Calculations on Pt5Si (No. 189) with vdW-DF-C09 yield a density of states within about 0.2 eV of the Fermi level of 0.889 states/eV per atom.

With PBEsol, we obtain for TaNi6Cd (No. 123) (-3% biaxial strain in (001), no Poisson relaxation) a density of states within about 0.2 eV of the Fermi level of 0.748 states/eV per atom, an energy relative to the unstrained cell of 34.56 meV/atom and a mean in-plane stress, positive in tension of -16.03 GPa.

Calculations on Cs2KVBr6 (Fm-3m) with TM (remark: doubtful: the average over energy may be far from the value at the Fermi level itself, and can even change the other way) yield a density of states within about 0.2 eV of the Fermi level of 0.766 states/eV per atom.

Calculations on Pd4CuIn5 (No. 156) with mBEEF yield a density of states within about 0.2 eV of the Fermi level of 0.417 states/eV per atom.

With r2SCAN, we obtain for Hf6MoSi (No. 200) a density of states within about 0.2 eV of the Fermi level of 1.597 states/eV per atom.

With PBEsol, we obtain for TiCo4Ni (No. 216) a density of states within about 0.2 eV of the Fermi level of 1.556 states/eV per atom, a spin polarisation near the Fermi level of -69.93 %, a shear modulus (Hill average) of 86.35 GPa, a Young's modulus (Hill average) of 226.4 GPa, an elastic constant C11 of 299.7 GPa and an elastic constant C12 of 149.4 GPa.

Calculations on Hf3MoC2N2 (R-3m) with MS-B86bl (remark: doubtful: the k-mesh, or the interpolation on it, may be too coarse) yield a density of states within about 0.2 eV of the Fermi level of 0.278 states/eV per atom.

Calculations on La2MnAlO6 (No. 123) with mTASK yield a density of states within about 0.2 eV of the Fermi level of 0.148 states/eV per atom, a spin polarisation near the Fermi level of 100 % and a largest spin moment on one atom of 3.879 μB.

With HSE06+D3(BJ), we obtain for Zr3S4Te2 (No. 164) a density of states within about 0.2 eV of the Fermi level of 0.115 states/eV per atom.

With PBEsol, we obtain for Hf3Zr3GeSi2 (P-62m) (+1.5% biaxial strain in the (11-20) plane, other dimensions held) a density of states within about 0.2 eV of the Fermi level of 0.602 states/eV per atom, an energy relative to the unstrained cell of 8.304 meV/atom and a mean in-plane stress, positive in tension of 4.423 GPa.

Calculations on Pt5Zn3 (Cmmm) with TM yield a density of states within about 0.2 eV of the Fermi level of 0.540 states/eV per atom.

With rev-vdW-DF2, we obtain for SeS2 (No. 194) a density of states within about 0.2 eV of the Fermi level of 0.195 states/eV per atom and an energy relative to the R-3m structure of 266.6 meV/atom.

Calculations on Cr8InGa (P4/m) (+3% shear strain between [110] and [001]) with PBEsol yield a density of states within about 0.2 eV of the Fermi level of 0.265 states/eV per atom, a largest spin moment on one atom of 1.143 μB, an energy relative to the unstrained cell of 4.395 meV/atom and a shear stress of 3.726 GPa.

Calculations on SrMnHgGa2 (P4/mmm) with rSCAN yield a density of states within about 0.2 eV of the Fermi level of 0.394 states/eV per atom, a spin polarisation near the Fermi level of 4.37 % and a largest spin moment on one atom of 2.307 μB.

With MGGAC, we obtain for Sc2AsS (R-3m) a density of states within about 0.2 eV of the Fermi level of 0.360 states/eV per atom and a mean Fermi velocity of 6.496 10⁵ m/s.

Calculations on IrRh2Co2Pt3 (No. 69) with r2SCAN yield a density of states within about 0.2 eV of the Fermi level of 0.873 states/eV per atom, a spin polarisation near the Fermi level of -21.45 % and a largest spin moment on one atom of 2.184 μB.

With LDA, we obtain for Zr2FeCo (P4/mmm) a density of states within about 0.2 eV of the Fermi level of 0.896 states/eV per atom, a mean Fermi velocity of 3.156 10⁵ m/s, a spin polarisation near the Fermi level of 18.29 % and a largest spin moment on one atom of 0.561 μB.

With TM, we obtain for MnFeS2 (No. 115) (-1% biaxial strain parallel to (001)) (remark: not the ground state; doubtful) a density of states within about 0.2 eV of the Fermi level of 0.446 states/eV per atom, a mean Fermi velocity of 1.139 10⁵ m/s, a spin polarisation near the Fermi level of 41.67 % and a largest spin moment on one atom of 2.896 μB.

Calculations on CoAgAl2 (No. 225) with r2SCAN yield a density of states within about 0.2 eV of the Fermi level of 0.564 states/eV per atom and a mean Fermi velocity of 5.310 10⁵ m/s.

With TASK, we obtain for ordered NbS0.5Se0.5Te (No. 156) a density of states within about 0.2 eV of the Fermi level of 1.002 states/eV per atom.

Calculations on CoMnO2F2 (No. 65) with r2SCAN (remark: not the ground state) yield a density of states within about 0.2 eV of the Fermi level of 0.284 states/eV per atom, a spin polarisation near the Fermi level of 10.42 % and a largest spin moment on one atom of 3.481 μB.

With AM05, we obtain for Ni3Ga (No. 139) (uniaxial strain ε = +0.75% along [110]) (remark: doubtful: the average over energy may be far from the value at the Fermi level itself, and can even change the other way) a density of states within about 0.2 eV of the Fermi level of 1.249 states/eV per atom.

With PBEsol, we obtain for Nb3Ta2Mo4 (No. 164) (remark: doubtful) a density of states within about 0.2 eV of the Fermi level of 0.643 states/eV per atom.

With rMS-RPBEl, we obtain for Pt4GeTe5 (No. 166) a density of states within about 0.2 eV of the Fermi level of 0.453 states/eV per atom.